DFT results

Task: estimate the Hartree-Fock result for CaTiF6 (Fm-3m) (+2% uniaxial strain along [110], other dimensions held).
Answer: calculated E_gap 18.0 eV

Task: estimate the AM05 result for K3InNb2O8 (P-3m1) (remark: doubtful: it includes the strain energy of another functional's geometry).
Answer: ΔH_f -2.3 eV per atom